First-principles data

crystal; symmetry; system; theory; remark; result
(1 1 0) tetragonal Ti2V2Mn surface; I4/mmm; film 8.5 angstroms in thickness; optB86b-vdW; -; DOS within ~0.2 eV of E_F 1.533 states/eV per atom
(1 0 0) orthorhombic Ta2VRu5 surface; Pbam; film 8.0 angstroms in thickness; r²SCAN; -; DOS within ~0.2 eV of E_F 0.770 states/eV per atom
(1 0 1) tetragonal Y2SiSe surface; I41/amd; film 10.3 angstroms in thickness; MS0; -; DOS within ~0.2 eV of E_F 0.090 states/eV per atom
(0 0 1) tetragonal HfTiGe surface; I4/mmm; film 7.4 angstroms in thickness; r²SCAN; -; DOS within ~0.2 eV of E_F 1.016 states/eV per atom
La2CuSn6; Amm2; -; HSE; doubtful; DOS within ~0.2 eV of E_F 0.172 states/eV per atom
CoNi4; I4/m; (001) surface, 6.9 Å film; HSE; doubtful: the cells may be in different spin or electronic states, so their differences needn't come from the stated change; "DOS within ~0.2 eV of E_F 0.171 states/eV per atom; spin polarisation of the electronic states near the Fermi level 44.52 %; max. atomic spin moment m_s 2.206 μ_B"
(10-10) hexagonal NbAu2 surface; P6/mmm; film 8.0 angstroms in thickness; TASK; -; DOS within ~0.2 eV of E_F 0.736 states/eV per atom
(10-10) hexagonal Hf2V3Fe surface; P63/mmc; film 13.3 angstroms in thickness; BEEF-vdW; -; DOS within ~0.2 eV of E_F 1.058 states/eV per atom
Cu2FeAlO4; P-3m1; -; GGA-PBEsol; -; "DOS within ~0.2 eV of E_F 0.445 states/eV per atom; spin polarisation of the electronic states near the Fermi level -99.96 %; max. atomic spin moment m_s 0.945 μ_B"
(11-20) rhombohedral CoNi2Cu5 surface; R3m; film 3.7 angstroms in thickness; GGA-PBEsol; doubtful; DOS within ~0.2 eV of E_F 0.784 states/eV per atom
(1 0 1) tetragonal SrCo2Sb2 surface; I4/mmm; film 12.0 angstroms in thickness; r²SCAN; -; "DOS within ~0.2 eV of E_F 0.484 states/eV per atom; spin polarisation of the electronic states near the Fermi level -0.33 %; max. atomic spin moment m_s 1.801 μ_B"
tetragonal HfTiSi; P4/nmm; -; rev-vdW-DF2; -; DOS within ~0.2 eV of E_F 0.826 states/eV per atom
hexagonal LaIrSn; P-62m; -; r2SCAN+SOC; -; DOS within ~0.2 eV of E_F 0.586 states/eV per atom
Fe2CoAl; F-43m; (110) surface, 6.0 Å film; optB88-vdW; -; "DOS within ~0.2 eV of E_F 0.938 states/eV per atom; spin polarisation of the electronic states near the Fermi level -44.26 %; max. atomic spin moment m_s 2.591 μ_B"
(0 1 0) monoclinic La3Ru2Cu4 surface; C2/m; film 4.2 angstroms in thickness; GGA-PBEsol; -; DOS within ~0.2 eV of E_F 0.694 states/eV per atom
V3CrSe8; R-3m; sheet, 2 layers; HSE; doubtful: the cells may be in different spin or electronic states, so their differences needn't come from the stated change; "DOS within ~0.2 eV of E_F 0.188 states/eV per atom; spin polarisation of the electronic states near the Fermi level 46.40 %; max. atomic spin moment m_s 2.939 μ_B"